Computed values

1. dried amorphous SiO2, with strained, exposed Si and 1.4 free OH per nm², C atom (bonded to H and 2 C; C-C 1.37 to 1.41 Å) of intact adsorbed pyrrole, coverage 0.69 per nm²: r2SCAN on r2SCAN+rVV10 geometries (remark: one small patch, and a learned potential made the glass; the surface is metastable, as it has a lower form) ground-state partial charge on C from Bader analysis 0.10 e, Bader atomic charge q(C) in the core-hole final state, hole charge counted -1.22 e, number of electrons gained by the adsorbate on core-hole formation from Bader analysis, which overestimates the charge transfer 0.14
2. (0001) face of ruthenium with 25% of its hcp hollows filled by oxygen in a 2×2 superstructure, C atom (in C9H9O3Ru; bonded to 3 C and Ru; one of 2 alike) of the adsorbed product of the step Ru(dmbd)(CO)3 → C9H9O3Ru* + H* (Ru(dmbd)(CO)3 dissociates at a C-H bond of one of the diene's methyls; dmbd = 2,3-dimethylbutadiene), coverage 0.99 × 10¹⁴ cm⁻²: r2SCAN on r2SCAN+rVV10 geometries (remark: the product may have lower forms) ground-state partial charge on C from Bader analysis -0.16 e, Bader atomic charge q(C) in the core-hole final state, hole charge counted -1.20 e, number of electrons gained by the adsorbate on core-hole formation from Bader analysis, which overestimates the charge transfer 0.84, spread of the C 1s initial-state shifts across like atoms (highest minus lowest) 0.12 eV
3. hydroxylated monoclinic HfO2(-111), with 2.3 terminal OH and 2.3 bridging OH per nm², C atom (in C3H9HfNO; bonded to 3 H and N) of the adsorbed product of the step (O)2Hf(NEtMe)2* + H2O → (O)2Hf(NEtMe)(OH)* + HNEtMe (earlier: Hf(NEtMe)4 binds at O-H and loses NEtMe as HNEtMe, then the grafted group loses NEtMe as HNEtMe to another O-H), coverage 0.76 per nm²: r2SCAN on r2SCAN+rVV10 geometries (remark: the product may have lower forms) ground-state partial charge on C from Bader analysis 0.35 e, Bader atomic charge q(C) in the core-hole final state, hole charge counted -0.74 e, number of electrons gained by the adsorbate on core-hole formation from Bader analysis, which overestimates the charge transfer 0.15
4. p(2×2) asymmetric-dimer reconstruction of clean Si(100), C atom (in C2H6N; bonded to 3 H and N; one of 2 alike) of reacted SiH(NMe2)3 (split into C4H13N2Si (on Si) and C2H6N (on Si)), coverage 0.85 × 10¹⁴ cm⁻²: r2SCAN on r2SCAN+rVV10 geometries (remark: other products may be lower) ground-state partial charge on C from Bader analysis 0.36 e, Bader atomic charge q(C) in the core-hole final state, hole charge counted -0.77 e, number of electrons gained by the adsorbate on core-hole formation from Bader analysis, which overestimates the charge transfer 0.16, spread of the C 1s initial-state shifts across like atoms (highest minus lowest) 0.16 eV
5. amorphous Al2O3 surface at a coverage of 7.2 OH per nm², C atom (in CO2; bonded to 2 O, and to O of the surface) of reacted CO2 (turned into CHO3 (with OH from the slab, on Al)), coverage 0.90 × 10¹⁴ cm⁻²: r2SCAN on r2SCAN+rVV10 geometries (remark: one small patch, and a learned potential made the glass; the surface is metastable, as it has a lower form; other products may be lower) ground-state partial charge on C from Bader analysis 2.31 e